Computed values

crystal  space group  functional  result
monoclinic Sn2(OH)2Cl6·5H2O  No. 15  r²SCAN+rVV10  per-atom electron population of the occupied Sn(5s) states 0.9; mean energy of the filled tin 5s states measured from the valence band edge -7.30 eV; per-atom electron population of the occupied Sn(5p) states 1.0; mean energy of the filled tin 5p states measured from the valence band edge -3.35 eV; per-atom electron population of the occupied O(2p) states 5.0; mean energy of the filled oxygen 2p states measured from the valence band edge -3.68 eV
orthorhombic Ba5Sn2As6  No. 55  r²SCAN+rVV10 shifted to the HSE06 gap  refractive index at 589 nm for light polarized along a 3.58; refractive index for 589 nm light polarised parallel to the b-axis 3.64; RI at 589 nm (along c) 3.36